| crystal | symmetry | case | method | result |
|---|---|---|---|---|
| LaAgCdP₂ | P3m1 | neutral Cd-on-La antisite (Cd_La), 45-atom simulation cell | r2SCAN | calculated largest energy gap near the Fermi level 0.560 eV; calculated energy gap between occupied and unoccupied states 0.000 eV |
| Ni₃InSn₂ | P6/mmm | Mg substitutional on In (Mg_In), 1 out of 6 | BEEF-vdW | ΔE_sub -0.08 eV |
| Zn₂SiGeP₃Sb | P1 | - | HISS | volume per atom 21.1 Å3/atom |
| Cs₂CaSe₂ | C2/c | - | PBEsol | unit cell dimension a 10.69 Å; b lattice parameter 14.17 Å; c lattice constant 7.242 Å |
| IrNiSi₄ | R3̄m | Sb substitutional on Si (Sb_Si) (4-fold site), 1 out of 16 | r2SCAN | unit cell dimension a 3.949 Å; c lattice constant 19.56 Å; mean dopant-site bond length (CN = 4) 2.525 Å; change in average atomic volume 3.639 % |
| Ta₂W | C2/m | Mo substitutional on W (Mo_W), 1 out of 12 | HSE06 | ΔE_sub -0.19 eV |
| FeB-type HfSi | Pnma | (001)-oriented surface, 7.8 Å slab | r2SCAN | workfunction 4.08 eV |
| In₂Al₃P₃S₃ | Pmm2 | - | PBEsol | polycrystalline shear wave velocity 2.670 km s⁻¹; θ_D from elastic constants 311.9 K |